CsRbMg3SiAs4 in P2
functional: PET-OMat-S (machine-learned potential)
G_VRH: 14.36 GPa
aggregate Young's modulus Y (VRH): 34.86 GPa
Γ-point frequency of the computational cell's topmost phonon branch: 356.1 cm^-1
energy relative to the composition-weighted average of Rb2Mg3SiAs4 and Cs2Mg3SiAs4 in their C222 forms: 0.844 meV per atom
polycrystalline Poisson's ratio ν (Hill average): 0.213
speed of sound (longitudinal, polycrystalline): 3.317 km s⁻¹